| compound | space group | functional | result |
|---|---|---|---|
| Sc$_{8}$As$_{3}$Te$_{4}$S | R$\bar{3}$m, No. 166 | r2SCAN | main component V$_{zz}$ of the EFG tensor at As -0.49 ×10²¹ V/m²; arsenic electric field gradient (EFG) asymmetry parameter 0.81; absolute value of the nuclear quadrupole coupling constant of arsenic 3.70 MHz; highest-frequency As NQR line 2.04 MHz; main component V$_{zz}$ of the EFG tensor at S -0.37 ×10²¹ V/m²; sulfur electric field gradient (EFG) asymmetry parameter 0.00 |
| Sc2Cu2Ga3 | Cmcm | r2SCAN | main component V$_{zz}$ of the EFG tensor at Cu -2.65 ×10²¹ V/m²; copper electric field gradient (EFG) asymmetry parameter 0.15; absolute value of the nuclear quadrupole coupling constant of copper 14.1 MHz; highest-frequency Cu NQR line 7.07 MHz |